Computed values

Q: What does r2SCAN give for CsCl-type MgHg?
A: The energy of formation is -0.23 eV/atom.
When it is measured, the formation enthalpy is -0.292 eV/atom (298 K, Knudsen effusion mass spectrometry).

Task: estimate the vdW-DF-cx result for As3Se2 (R-3m).
Answer: density 5.90 g/cm³, energy above competing phases 44 meV/atom and states at Fermi level 0.45 per eV per atom